Calculated properties

1. amorphous In-Ga-Zn oxide (In:Ga:Zn = 2:3:1), O atom (bonded to 2 Ga; 1.75 Å from the defect) at interstitial H (charge -1; as a hydroxyl; nearest metals Zn at 2.5 Å, Ga at 2.5 Å, Ga at 2.6 Å, Ga at 2.8 Å and Ga at 3.2 Å): HSE06 on r2SCAN geometries (remark: such values missed their lab check; a learned potential made the glass; metals trap two of the electrons, and in HSE06 such forms are almost never as stable as charge +1) electric quadrupole coupling constant C_Q of the O-17 nucleus -6.28 MHz
2. a-InGaZnO (In:Ga:Zn = 4:2:3), O atom (bonded to 2 In, 1 Ga and 1 Zn; 3.92 Å from the defect) at interstitial H (charge +1; as a hydroxyl; nearest metals Zn at 2.3 Å, In at 2.6 Å, In at 2.6 Å, Zn at 2.6 Å and In at 3.0 Å): LAK on r2SCAN geometries (remark: such values missed their lab check; a learned potential made the glass; the structure isn't a minimum in HSE06; includes a lasting rearrangement of the glass) electric quadrupole coupling constant C_Q of the O-17 nucleus 3.14 MHz
3. amorphous In-Zn oxide (In:Zn = 1:2), O atom (bonded to 2 In and 2 Zn at 1.98 to 2.09 Å), defect-free, quenched sample 2: LAK on r2SCAN geometries (remark: such values missed their lab check; a learned potential made the glass) electric quadrupole coupling constant C_Q of the O-17 nucleus 1.79 MHz
4. a-InGaO (In:Ga = 3:1), O atom (bonded to 3 In and 1 Ga; 3.18 Å from the defect) at an O vacancy (charge 0; the missing O was bonded to 3 In and 1 Ga; nearest metals Ga at 1.6 Å, In at 1.9 Å, In at 2.4 Å, In at 2.5 Å and In at 3.7 Å): DFT (r2SCAN) (remark: such values missed their lab check; a learned potential made the glass; the sign means little, as η is near 1) electric quadrupole coupling constant C_Q of the O-17 nucleus 2.69 MHz, EFG tensor asymmetry 0.95